DFT results

* Ga₂AlAs₂Sb (#44): PBE0@PBE calculated VBM–CBM gap 1.73 eV
* Cd3ZnS2Se2 (Pm), -0.75% uniaxial strain along [010]: PBE calculated VBM–CBM gap 0.59 eV
* Li2PbO3 (Cmc21): HSE06@PBE calculated VBM–CBM gap 2.52 eV
* Ga₄Te₂SeS (#156), -2.4% (0001) biaxial strain: GW (G0W0@PBE) calculated VBM–CBM gap 0.99 eV
* hexagonal LiZnSb (P63mc), at 3 GPa: HSE06@PBE calculated VBM–CBM gap 0.97 eV
* Pb₂ZrSnO₆ (#225): HSE06@PBE calculated VBM–CBM gap 3.68 eV
* Li₂FeTe₂ (#115), +0.5% (001) biaxial strain: PBE (remark: not the ground state) calculated VBM–CBM gap 0.00 eV
* ZrNbCN (#123), uniaxial strain ∥ [001]: -1%: PBEsol calculated VBM–CBM gap 0.00 eV
* diantimony tritelluride (Sb₂Te₃), free-standing 2D crystal: r2SCAN calculated VBM–CBM gap 0.94 eV
* Ga4NP3 (P-4m2): GW (G0W0@PBE) calculated VBM–CBM gap 1.04 eV
* InGaScAs₃ (#107): HSE03 calculated VBM–CBM gap 0.00 eV
* Hf₃Ti₃NiAl₂ (#38): PBEsol calculated VBM–CBM gap 0.00 eV
* FeNiB (#46), +3.6% (001) biaxial strain, out-of-plane dimension fixed: PBE calculated VBM–CBM gap 0.00 eV
* W2MoReS8 (Pmm2), +1.5% uniaxial strain along [100]: r2SCAN calculated VBM–CBM gap 0.00 eV
* tungsten mononitride (WN) (#186), -1.2% (101̄0) biaxial strain: PBEsol calculated VBM–CBM gap 0.00 eV
* NaCl-type sodium hydride, -0.5% (001) biaxial strain: LDA calculated VBM–CBM gap 3.21 eV